* OH-terminated amorphous SiO$_2$ (4.1 OH nm⁻²), surface O atom (bonded to H and Si, and to Ta of the adsorbate; donating an H bond to O; 0.1 Å below the adsorbate-free surface's top heavy atom) beside intact adsorbed TaF5, coverage 0.69 per nm²: HSE06 ΔSCF on r2SCAN+rVV10 geometries (remark: its lab check passed, but had no case like this; one small patch, and a learned potential made the glass; the surface is metastable, as it has a lower form) O 1s XPS peak position on a binding-energy scale zeroed at the adsorbate-free surface's vacuum level and calibrated with one measured line 539.23 eV, O 1s relative binding energy (substrate line set to zero) 1.06 eV
* hydroxylated (0001) surface of α-Al$_2$O$_3$ with a bridging OH density of 15.3 nm⁻², C atom (in C4H10Ga; bonded to 2 H, C and Ga; one of 2 alike) of the adsorbed product of the step O-H* + GaEt3 → O-GaEt2* + C2H6, coverage 0.73 per nm²: PBEsol ΔSCF on r2SCAN+rVV10 geometries (remark: its lab check passed, but had no case like this; the product may have lower forms) C 1s XPS peak position on a binding-energy scale zeroed at the adsorbate-free surface's vacuum level and calibrated with one measured line 287.77 eV
* Mo(NH$_2$)Br$_3$* → MoBr$_3$* + NH$_2$* on the Mo/N-terminated β-Mo$_2$N(001) surface: rev-vdW-DF2 (remark: a reactant or product has no intact minimum; further bonds break past the saddle) Mo-N bond length in the transition state (breaking bond) 2.69 Å, imaginary frequency of the transition state (magnitude, rigid slab) 149 cm^-1, net adsorbate charge at the transition state from Bader analysis -1.28 e, ΔZPE‡ (forward) -0.04 eV
* C40 TaSi2 (space group P6222): RPBE (remark: not checked against measurements) λ 0.396, λ$_{tr}$ (∥ a) 0.396, λ$_{tr}$,c 0.351, logarithmic mean phonon energy, ω$_{log}$ 21.8 meV
* K + Zr system (two neutral atoms in free space), lowest electronic state found, relative to the separate atoms: scalar-relativistic Hartree-Fock (remark: not checked against measurements) interaction energy ΔE$_{int}$ at 2 Å 4.938 eV, interaction energy ΔE$_{int}$ at 2.2 Å 2.858 eV, interaction energy ΔE$_{int}$ at 2.4 Å 1.743 eV, interaction energy ΔE$_{int}$ at 2.6 Å 1.084 eV, interaction energy ΔE$_{int}$ at 2.8 Å 0.663 eV
* amorphous In-Ga-Zn-O (In:Ga:Zn = 2:1:2), O atom (bonded to 1 In, 1 Ga and 2 Zn at 1.84 to 2.34 Å), defect-free, quenched sample 3: LAK on r2SCAN geometries (remark: such values missed their lab check; a learned potential made the glass) ¹⁷O quadrupolar coupling constant C_Q 3.81 MHz
* a free-standing (110) film of 4 cation layers cut from rutile (P42/mnm) TiO2, 2×1 cell, with 4 HF taken up on each face per 38 Å² cell: r2SCAN+rVV10 (remark: not checked against measurements) ⟨d(F–cation)⟩ for surface F bound to 1 cation 1.80 Å, avg. Bader charge of surface F (1-fold cation-coordinated) -0.64 e, average bond length d$_{avg}$ of surface F coordinated to 2 metal atoms 2.00 Å, Bader partial charge averaged over surface fluorine atoms bridging 2 cations -0.72 e, average net Bader charge of surface FH not coordinated to any cation -0.04 e, average bond length d$_{avg}$ of surface O coordinated to 3 metal atoms 1.96 Å
* Cu$_2$O(100) with 5.6×10¹⁴ cm⁻² bridging OH (copper native oxide model), H2O adsorbed on a full inhibitor layer of butylphosphonic acid (bound by BuPO3H2 + OH* → PC4H10O3* + H2O; 5.6 per nm²), 1.43 nm² cell: HSE06-D3(BJ)//r2SCAN+rVV10 (remark: r2SCAN+rVV10 missed its lab check on layers' densities and losses) molecular E$_{ads}$, negative for exothermic adsorption -0.13 eV
* β-silicon nitride, C-C pair (CSi–CN), charge -3, C1 symmetry, local vibrational mode: the 2nd highest of 2 found about its light atoms, in a phonon gap: RPBE at r2SCAN's lattice (remark: its lab check passed, but had no case like this; further local modes may be missing; may lie within the host's longitudinal optical band) harmonic vibrational wavenumber 761 cm^-1
* cubic ruthenium aluminide (space group Pm-3m), Ni diffusion via vacancies, on Al's site, paired with a vacancy of Al: DFT-r2SCAN (remark: this method missed its lab check; a lower, disordered structure isn't counted; an upper bound; the vacancy wasn't relaxed in its final electronic state) diffusion activation energy at constant vacancy concentration 3.28 eV
* interstitial H near the interface of amorphous SiO2 on amorphous InGaZnO4, 5.7 Å into the amorphous SiO2 from interface 1, bonded to 1 O at charge +1, bonded to 1 Si at charge -1, Fermi level at the VBM of amorphous InGaZnO4, against H2 molecules: HISS (remark: one site in one model; its depth differs with its charge; not checked against measurements) defect formation energy E$_f$ for q = +1 -2.99 eV
* gas-phase ion-pair formation e⁻ + BMe2(OiPr) → BMe(OiPr)⁺ + CH3⁻ + e⁻: r2SCAN-D4//ωB97X-D3(BJ) (remark: not checked against measurements) thermochemical threshold E$_{th}$(0 K) 9.70 eV
* amorphous In-Ga oxide (In:Ga = 3:1), O atom (bonded to 3 In and 1 Ga; 3.37 Å from the defect) at interstitial H (charge -1; as a hydroxyl; nearest metals In at 2.5 Å, In at 2.5 Å, In at 2.8 Å, In at 3.0 Å and In at 3.1 Å): HSE06 on r2SCAN geometries (remark: such values missed their lab check; a learned potential made the glass; it may ionize in a larger cell; metals trap two of the electrons, and in HSE06 such forms are almost never as stable as charge +1; includes a lasting rearrangement of the glass) ¹⁷O quadrupolar coupling constant C_Q -4.02 MHz
* Rh (space group Fm-3m), free-standing 0.44 nm thick (111) film, 2 atomic layers, 300 K, current along [1-21]: PBEsol on rescaled r2SCAN geometries (remark: not checked against measurements; the relaxation wasn't fully converged) width-normalized ballistic conductance 11.6 G₀/nm, ballistic conductance per unit cross-sectional area 2.06 ×10¹⁵ S/m², conductance per unit cross section relative to bulk in the ballistic limit 0.887, ratio of electrical conductivity to that of the bulk for a common constant relaxation time 0.671
* cubic La$_4$As$_3$ (space group I-43d), r2SCAN structure: LAK (remark: without dispersion, so weakly bound layers or chains may lie too far apart) ρ₀λ product (constant mean free path approximation) 22.9 ×10⁻¹⁶ Ω m²
* gaseous HfCl4(PMe3), name: tetrachloro(trimethylphosphine)hafnium: binary-encounter-Bethe (BEB) theory on Hartree-Fock orbitals with an ωB97M-V threshold (remark: not checked against measurements; Hartree-Fock's electronic state may differ from DFT's) electron-impact TICS at 10 eV 0.0846 Å², electron-impact TICS at 12 eV 0.460 Å², electron-impact TICS at 15 eV 2.92 Å², electron-impact TICS at 20 eV 9.43 Å², electron-impact TICS at 30 eV 18.4 Å², electron-impact TICS at 50 eV 25.7 Å²
* the reaction Si3H8* + Br* → SiH3SiH2SiH2* + HBr* on Si-terminated ZrSi2(021) (axes c < a < b): rev-vdW-DF2 (remark: not checked against measurements; a pose with a barely broken bond is lower) reaction energy with each species adsorbed separately 0.61 eV
* dissociative electron capture by gaseous NbCl$_5$(NH$_3$) to form the NbCl$_5$⁻ anion and neutral NH$_3$: B2GP-PLYP-D3(BJ)//ωB97X-D3(BJ) (remark: not checked against measurements) thermochemical threshold E$_{th}$(0 K) -1.97 eV
* wurtzite-type AlN with zinc substituted on 4.17% and zirconium on 4.17% of the cation sites, stress-free, one quasi-random Al44Zn2Zr2N48 cell, lowest unconstrained path found for polarization reversal in 48 formula units: r2SCAN+rVV10 cell volume per cation at the saddle point 21.64 Å^3, c/a ratio at the saddle point 1.616, calculated band-gap energy (at the transition state) 3.66 eV
* thermal ALD of TiAl on Al-terminated γ-TiAl(110) from Ti(N(CH3)2)3Cp, then Al(CH3CH(CH2)CH3)3, doses: 10 Pa for 2 s then 100 Pa for 10 s, with 5 s purges: a mean-field microkinetic model on r2SCAN+rVV10//rev-vdW-DF2 (worse than guessing on published processes) (remark: this model missed its lab check; the model has no sink for the precursor's carbon, so any that stays limits growth; saturation is unsure, as dense layers rebuild the surface; the slab's lower magnetic state isn't used; no growth of TiAl, with solid AlN favoured; that may be false, as this functional puts deposition too far uphill; the co-reactant alone keeps depositing its own metal; not yet steady) net Al growth per cycle at 200 °C 0.20 atoms/nm², net Ti growth per cycle at 200 °C 0.00 atoms/nm²
* [Zn(H$_2$P$_2$O$_7$)(H$_2$O)$_4$] in aqueous solution, octahedral, singlet, ligand bound by 2 phosphoryl O, protonated at phosphoryl O ×2; ligand, in any protonation state: pyrophosphate: ωB97M-V/SMD//B3LYP-D4 with no outer waters lowest Wiberg bond order from Zn to the ligand's phosphoryl O 0.12, highest Wiberg bond order from Zn to the ligand's phosphoryl O 0.13, minimum zinc–water Wiberg bond index 0.10, largest Wiberg index between zinc and any aqua ligand 0.11
* thermal ALD of CoSi on Co/Si-terminated CoSi(100) using the pulse sequence Co(acac)2/SiCl$_4$/H$_2$, doses: 10 Pa for 2 s then 100 Pa for 10 s then 100 Pa for 10 s, with 5 s purges, acac: acetylacetonate: a mean-field microkinetic model on rev-vdW-DF2 (worse than guessing on published processes) (remark: this model missed its lab check; growth from the precursor alone may be false; the model has no sink for the precursor's carbon, so any that stays limits growth; some by-products' volatility is assumed; by-products leave only because the model's crowding weakens their binding; self-limited growth) net Co growth per cycle at 400 °C 1.4 atoms/nm², net Si growth per cycle at 400 °C 1.3 atoms/nm²
* a shorted capacitor of wurtzite GaN (0001) between Ta(110) electrodes, 8 cation planes thick, bcc Ta strained to fit the film, single domain: LDA on r2SCAN+rVV10 geometries (remark: not checked against measurements; an interface reacted; carriers spilled into the film in r2SCAN+rVV10, so barriers and fields reflect a pinned band edge, not the interface) through-thickness electric field in the film (positive along P, negative against it) 7.1 MV/cm
* aqueous-phase Si–N bond cleavage by H2O, aided by ethylenediamine, in the SiN_x model cluster Si(NH$_2$)$_3$-N(SiH$_3$)$_2$, 3 further explicit waters, etchant at 1 mol/L, associative path: r2SCAN-D4/SMD//B3LYP-D4 (remark: this method missed its lab check) relative free energy of the product complex (PC) at 25 °C, with the sum of the isolated reactants set to zero -17.0 kJ/mol